Simulation summary

## Ba4Cd (I4/mmm)
the RPA on formation and cohesion (on r²SCAN's orbitals) results
cohesive energy in the random-phase approximation: 1.74 eV/atom
RPA energy of formation ΔE$_f$: -0.105 eV/atom

## V$_8$MoCr$_2$ (C2/m)
r2SCAN results
highest magnetic moment on any atom: 1.35 Bohr magnetons
volume magnetization μ$_{0M}$: 0.00 T
abs((N_↑ − N_↓)/(N_↑ + N_↓)) at E$_F$: 0.00 %
energetic preference for ferromagnetism over the lowest-lying alternative ordering: -6 meV per magnetic atom

## Mg$_2$MnF$_6$ (P4$_2$/mnm)
r²SCAN+U results
remark: the magnetic order is undecided
total magnetic moment per atom: 0.6 μB per atom

## Au2Bi (Fd-3m), (100) surface
r²SCAN+D4 results
remark: perhaps lowered by a distortion
surface energy per unit area: 1.0 J/m²